{"compound": "Zn2GaO2N (100)", "space_group": "Cmc2_1, No. 36", "method": "r2SCAN meta-GGA", "surface energy [J/m2]": 0.95}
{"compound": "Cu8TiSn3S12 (-111)", "space_group": "P1, No. 1", "method": "r2SCAN meta-GGA", "remark": "may be polar", "surface energy [J/m2]": 0.40}
{"compound": "Ca2Pd6Sb (111)", "space_group": "Fm-3m, No. 225", "method": "r2SCAN meta-GGA", "surface energy [J/m2]": 1.05}
{"compound": "Cs3Tb2Br9 (02-21)", "space_group": "R-3c, No. 167", "method": "r²SCAN+rVV10", "surface energy [J/m2]": 0.22}
{"compound": "potassium trivanadate (KV3O8)", "space_group": "P2_1/m, No. 11", "system": "(011) surface", "method": "r²SCAN+rVV10", "surface energy [J/m2]": 0.45}
{"compound": "Bi3Sb (0001)", "space_group": "R-3m, No. 166", "method": "r²SCAN+rVV10", "surface energy [J/m2]": 0.31}
{"compound": "Zr8Ga4CN3", "space_group": "P-3m1", "system": "(10-11) surface", "method": "r2SCAN meta-GGA", "surface energy [J/m2]": 1.75}
{"compound": "V6CN2", "space_group": "P-31m", "system": "(11-21) surface", "method": "r2SCAN meta-GGA", "surface energy [J/m2]": 2.64}
{"compound": "lanthanum monogermanide (LaGe)", "space_group": "Cmcm, No. 63", "system": "(041) surface", "method": "r²SCAN+rVV10", "surface energy [J/m2]": 1.06}
{"compound": "γ2-Mn5Al8 (10-11)", "space_group": "R3m, No. 160", "method": "r2SCAN meta-GGA", "surface energy [J/m2]": 1.35}
{"compound": "La3CdAlS7 (10-10)", "space_group": "P6_3, No. 173", "method": "r2SCAN meta-GGA", "surface energy [J/m2]": 0.68}
{"compound": "GeC6As2H18Cl4 (10-2)", "space_group": "P2_1/c, No. 14", "method": "r²SCAN+rVV10", "surface energy [J/m2]": 0.13}
{"compound": "RuAl3 (112)", "space_group": "P4_2/mnm, No. 136", "method": "r²SCAN+rVV10", "remark": "perhaps lowered by a distortion", "surface energy [J/m2]": 1.96}
{"compound": "KInBr3", "space_group": "P-3", "system": "(11-20) surface", "method": "r²SCAN+rVV10", "surface energy [J/m2]": 0.22}
{"compound": "o'-P2O5", "space_group": "Pnma", "system": "(100) surface", "method": "r²SCAN+rVV10", "surface energy [J/m2]": 0.38}
{"compound": "Zr6ZnTe2 (11-20)", "space_group": "P-62m, No. 189", "method": "r2SCAN meta-GGA", "surface energy [J/m2]": 1.46}